{"formula": "H interstitial near the interface of a-Al2O3 and the (-201) face of β-phase Ga2O3", "case": "4.3 Å into the β-Ga2O3 from interface 1, bonded to 1 O at charge +1, bonded to 2 Ga at charge -1", "xc": "HSE06", "remark": "one site in one model; shallow levels aren't counted", "stable charge across the gap of β-Ga2O3 [e]": 1}